{"compound": "a 5-atom Nb cluster on bare RuAl(110)", "system": "unreacted with the surface", "method": "r²SCAN+rVV10", "remark": "this method missed its lab check; the program warned about an electronic state; the slab's magnetism may be an artefact", "energy of the heaped or upright form less the flat-lying form [eV]": 1.33}
{"compound": "h-BN", "system": "point defect C_B, total magnetic moment 1 μB for q = 0 and 0 μB for q = -1", "method": "HSE06", "mass-weighted displacement ΔQ between the charge states (0/-1) [amu^½ Å]": 1.74, "largest displacement of an atom between the charge states (0/-1) [Å]": 0.36}
{"compound": "hexagonal GeO₂", "system": "point defect Mg_Ge, charge +1, spin 3/2, about C2 symmetry, nucleus: O with 1 Ge at 1.82 Å and 1 Mg at 1.97 Å, with the most spin, mean of 2 alike", "method": "r²SCAN on HSE06 geometries", "remark": "a lower, rearranged state exists; the ground state is unsure", "quadrupole coupling eQVzz/h of ¹⁷O [MHz]": -13.4, "net spin on the atom (in its Voronoi cell) [electrons]": 0.853}
{"compound": "ordered Mg₀.₂₅Zn₀.₇₅Se", "space_group": "P4̄3m", "system": "point defect Ge_Se, ordered alloy, under the most favorable growth conditions for the defect, Δμ_Ge = 0 eV and Δμ_Se = -1.7 eV relative to the elemental phases", "method": "r²SCAN with HSE06 band edges", "remark": "not checked against measurements", "formation energy with Fermi level in mid gap [eV]": 2.42}
{"compound": "bare (111)-oriented iridium surface", "system": "ordered monolayer of the thiol C2H6S (R-SH → RS* + ½ H2, R = ethyl), Γ = 4.49 molecules nm⁻², 2/cell", "method": "BEEF-vdW on rev-vdW-DF2 geometries", "remark": "not checked against measurements; a thicker slab probably binds a little more strongly", "reaction energy per molecule (from the uncoated surface and the gas, negative if favourable) [eV]": -1.36}
{"compound": "amorphous In-Ga-Zn-O (In:Ga:Zn = 4:1:1)", "system": "O atom (of a hydroxyl; neighbours Zn at 2.12 Å (which has 5 O), In at 2.18 Å (5 O), In at 2.34 Å (6 O); H at 0.987 Å; 0.99 Å from the defect) at interstitial H (charge +1; as a hydroxyl; nearest metals In at 2.5 Å, Zn at 2.5 Å, In at 2.6 Å, In at 2.8 Å and In at 3.0 Å)", "method": "r2SCAN", "remark": "such values missed their lab check; a learned potential made the glass", "quadrupole coupling C_Q of ¹⁷O [MHz]": -4.41, "field-gradient asymmetry η": 0.60}
{"compound": "cubic ZnS (F-43m) with Cl on 6.25% of the S sites (1.6×10²¹ cm⁻³)", "system": "periodic array of neutral dopants, at the undoped r2SCAN lattice, no spin-orbit coupling", "method": "HSE06 on r²SCAN geometries", "remark": "this method missed its lab check; the sampled k-points may miss some valleys", "Fermi level above the valence band edge [eV]": 4.417, "rise of the absorption edge [eV]": 1.210, "optical effective mass of the electrons [m_e]": 0.457, "unscreened plasma energy [eV]": 2.19}
{"compound": "Se-doped 4H-SiC (P6₃mc, 1.56% of Si sites substituted, 7.6×10²⁰ cm⁻³)", "system": "neutral dopant in a periodic supercell, quasi-cubic site with 4 C neighbors, undoped r2SCAN lattice parameters, 3m site symmetry, without SOC", "method": "LAK on r²SCAN geometries", "remark": "not checked against measurements; another form is close in energy, and other methods may prefer it", "shift of the valence band edge on doping (aligned at the host's cores) [eV]": -0.024, "spectral weight kept by the valence band edge [%]": 99, "share of the valence band edge on Se [%]": 0.3, "shift of the conduction band edge on doping (aligned at the host's cores) [eV]": -0.142, "spectral weight kept by the conduction band edge [%]": 73, "share of the conduction band edge on Se [%]": 13}
{"compound": "substitutional aluminum (Al_In) near the interface in an amorphous Al₂O₃-on-In₃GaZn₂O₈ stack, both layers amorphous", "system": "z = 2.3 Å into a-In₃GaZn₂O₈ (z = 0 at interface 1), bonding neighbors: 5 O", "method": "TASK", "remark": "one site in one model; one charge is only metastable; the glass itself may hold the carrier; the same calculation in HSE06 missed its lab check", "transition level above valence band of amorphous In3GaZn2O8 (+1/0) [eV]": -0.13}
{"compound": "NH₂/NH-terminated β-Si₃N₄(0001) (6.0 NH₂ nm⁻², 6.0 NH nm⁻²)", "system": "loss peak (mostly the scissor of NH2 bonded to Si) in the infrared difference spectrum (after less before, reacting groups only, field normal to the surface, 20 cm-1 line width) of the step Mo(CO)6 → Mo(CO)5* + CO, computational cell 1.5 nm² in area", "method": "r²SCAN+rVV10", "remark": "not checked against measurements; the product may have lower forms", "infrared intensity lost (per cell, as that of one line of the same height) [km/mol]": 110}
{"compound": "monoclinic P21/c HfO₂ co-doped with Ca (6.25%) and Nb (12.5%) on the cation sublattice", "system": "zero stress, one Hf₂₆Nb₄Ca₂O₆₄ special quasirandom structure (SQS)", "method": "r²SCAN+rVV10", "remark": "not checked against measurements", "shortest edge of the pseudocubic cell [Å]": 5.091, "middle edge of the pseudocubic cell [Å]": 5.188, "longest edge of the pseudocubic cell [Å]": 5.251}
{"compound": "zinc-blende ZnSe", "system": "point defect Rh_Zn", "method": "HSE06", "remark": "less sure for a partly filled d or f shell; the host's gap may be too narrow", "transition level above valence band (+1/0) [eV]": 0.27, "transition level below conduction band (+1/0) [eV]": 2.15, "transition level above valence band (0/-1) [eV]": 1.85, "transition level below conduction band (0/-1) [eV]": 0.57}
{"compound": "alpha-Al2O3", "space_group": "R-3c", "system": "C on O's site next to Zr on Al's site, charge 0, spin 1/2, about C1 symmetry, nucleus: Al with 5 O at 1.83 to 2.07 Å and 1 C at 1.94 Å, 1.94 Å from the atom with the most spin", "method": "PBEsol on HSE06 geometries", "quadrupole coupling eQVzz/h of ²⁷Al [MHz]": -11.2, "net spin on the atom (in its Voronoi cell) [electrons]": 0.009}
{"compound": "ordered Hf₀.₅Zr₀.₅O₂", "space_group": "Pc", "system": "Ta_Hf-La_Zr complex, polar orthorhombic phase, Hf and Zr in alternate (001) planes, charge -1, spin 1/2, about C1 symmetry, nucleus: O with 1 Hf at 2.07 Å, 2 Zr at 2.19 to 2.20 Å and 1 Ta at 2.30 Å, 2.3 Å from the atom with the most spin", "method": "PBEsol on HSE06 geometries", "isotropic ¹⁷O hyperfine coupling a [MHz]": 0.87, "axial ¹⁷O hyperfine coupling b (A∥ = a + 2b) [MHz]": -3.23, "net spin on the atom (in its Voronoi cell) [electrons]": 0.036}
{"compound": "the reaction Si2Cl6* → 2 SiCl3* on Si-terminated NiSi2(111) precovered with 7.8 Cl per nm²", "system": "1.15 nm² cell", "method": "optB88-vdW//rev-vdW-DF2", "remark": "the same calculation in rev-vdW-DF2 missed its lab check on clean surfaces' barriers; only an estimate, as no saddle converged", "activation barrier from the adsorbed reactant [eV]": 2.99, "energy of the transition state relative to the gas-phase reactant [eV]": 2.45}
{"compound": "cubic Y₂O₃", "system": "V_O-Si_Y complex, charge +2, spin 1/2, on the Y site with 6 O at a mean 2.28 Å, about C1 symmetry, nucleus: Si with 4 O at 1.68 to 1.69 Å, part of the defect, 3.74 Å from the atom with the most spin", "method": "r²SCAN on HSE06 geometries", "net spin on the atom (in its Voronoi cell) [electrons]": 0.009}
{"compound": "amorphous In-Ga mixed oxide with a molar In-to-Ga ratio of 2:1", "system": "O atom (of a hydroxyl; neighbours Ga at 1.91 Å (which has 4 O), Ga at 1.95 Å (5 O); H at 1.016 Å; 1.02 Å from the defect) at interstitial H (charge +1; as a hydroxyl; nearest metals Ga at 2.3 Å, Ga at 2.5 Å, In at 2.7 Å, In at 3.1 Å and In at 3.3 Å)", "method": "LAK with a full core hole on r²SCAN geometries", "remark": "such values missed their lab check; a learned potential made the glass; includes a lasting rearrangement of the glass", "shift of the onset of the O K-edge absorption (relative to the same atom without the defect) [eV]": 1.45, "shift of the centroid of the O K-edge absorption (relative to the same atom without the defect) [eV]": 1.47}
{"compound": "pristine Cu₂O(111)", "system": "surface O atom (bonded to 3 Cu, and to Si of the adsorbate; 0.3 Å above the adsorbate-free surface's top heavy atom) beside reacted Si2Cl6 (split into Cl4Si2 (on Cu and O) and 2 × Cl (on Cu)), surface coverage 0.81 nm⁻²", "method": "r²SCAN on r²SCAN+rVV10 geometries", "remark": "another termination may be more stable; the surface is metastable, as it has a lower form; other products may be lower", "Bader charge of O (ground state) [e]": -1.44}
{"compound": "CaF2", "space_group": "Fm-3m", "system": "Rh on Ca's site", "method": "G0W0 from r²SCAN + r²SCAN relaxation energies", "remark": "less sure for a partly filled d or f shell; an unsure finite-size correction; a charge may not be stable; the host's gap may be too narrow; not converged with the cell's size; not checked against measurements", "transition level above valence band (-2/-3) [eV]": 10.08}
{"compound": "Y₃Al₅O₁₂ garnet", "system": "substitutional vanadium impurity at the yttrium site", "method": "r2SCAN", "Bader charge of the V atom (defect charge +2) [e]": 2.35, "Bader charge of the V atom (defect charge +1) [e]": 2.18, "Bader charge of the V atom (defect charge 0) [e]": 1.94, "Bader charge of the V atom (defect charge -1) [e]": 1.52}
{"compound": "gas-phase ligand exchange Ir(hfac)(CO)2 + Zn(C2H5)2 → Ir(C2H5)(CO)2 + Zn(C2H5)(hfac)", "system": "hfac: hexafluoroacetylacetonate", "method": "r²SCAN-D4//ωB97X-D3(BJ)", "remark": "not checked against measurements", "reaction enthalpy at 298 K [kJ/mol]": 12.8}
{"compound": "hydroxylated monoclinic HfO2(-111), with 2.3 terminal OH and 2.3 bridging OH per nm²", "system": "band of the O-H stretch of weakly hydrogen-bonded OH bonded to Hf (2 modes per cell) at the reacting site after the step Mo(CO)6 → Mo(CO)5* + CO, 1.3 nm² cell", "method": "r²SCAN+rVV10", "remark": "the product may have lower forms", "mean length of the stretching bonds [Å]": 0.962, "Cartesian force constant between the bond's two atoms (along the bond) [eV/Å²]": 49.4, "hydrogen-bond length from H to O [Å]": 2.51}
{"compound": "Al₃Ir", "space_group": "P6₃/mmc", "system": "freestanding (112̄0) thin film (t = 0.21 nm), 1-atomic-layer slab, [11̄00] transport direction, 300 K", "method": "RPBE on rescaled r²SCAN geometries", "remark": "not checked against measurements; partly reconstructed from the ideal cut", "ballistic conductance per width [G₀/nm]": 2.50, "ballistic conductance per cross-sectional area [×10¹⁵ S/m²]": 0.898, "ratio to the bulk's ballistic conductance per area": 3.52, "ratio to the bulk's conductivity (at the same constant relaxation time)": 2.96}
{"compound": "the reaction SiH3CH3* → SiH2CH3* + H* on Si-terminated CoSi2(111) precovered with 4.0 (Cp) per nm²", "system": "1.49 nm² cell", "method": "r²SCAN+rVV10//rev-vdW-DF2", "remark": "the same calculation in rev-vdW-DF2 missed its lab check on clean surfaces' barriers; the layer has a lower arrangement that the search missed; the barrier may be too high, as the path starts above the reactants' lowest state; the saddle is mainly another motion than the bond's breaking; the clean surface's cell may differ in width; it binds differently on the clean surface", "energy of the transition state less that on the clean surface, both relative to the gas [eV]": 0.93}